Compound	Symmetry	Case	Functional	Remark	Result	experiment
Ni2GeSi	Pmc21, No. 26	(010) face, slab thickness = 11.5 Å	PBEsol	doubtful: it includes the strain energy of another functional's geometry	surface energy γ 2.2 J/m^2	-
BaHCl	-	(100) film, roughly 9 Å in thickness, outermost Ba sites occupied by Ca	RPBE	-	calculated smallest valence-to-conduction band gap at the same k-point 4.285 eV	-
Ba4F4BrClI2	I4mm, No. 107	-	PBEsol	-	ε_∞ (isotropic average) 3.474; polarization-averaged long-wavelength refractive index 1.864; n_e − n_o -0.043	-
CdI2-type SnSe2	-	sheet, 3 layers thick	PBE+D3	-	conduction band minimum below the vacuum level 5.3 eV	SnSe2 (P-3m1): electron affinity = 5.18 eV (n-type)
Mg3ZnO4	R-3m	-	PBE	-	a 3.024 angstrom; lattice parameter c 29.56 angstrom; ρ 4.304 g/cm^3; ⟨d_NN⟩ 2.129 angstrom; shortest interatomic distance 2.117 angstrom	-
MoAl5	P-1, No. 2	Ge_Al center (next to 9 Al and 3 Mo), 1 in every 30 substituted	r2SCAN+D3(BJ)-ATM	doubtful: it includes the strain energy of another functional's geometry	energy of substitution 1.0 eV	-
SnS2	I-42d, No. 122	(110) face, slab thickness = 10.9 Å	HSE06@PBE	-	calculated smallest valence-to-conduction band gap at the same k-point 2.552 eV	bulk SnS2 (CdI2 type (C6), P-3m1): smallest direct gap = 2.88 eV (direct transition, optical absorption)
TiPtSe2Te2	-	Cl substituting for Te (next to 3 Ti) in a sheet, 1 in 8	PBEsol	-	N(E) within ~0.4 eV of E_F 0.523 states/eV per atom	-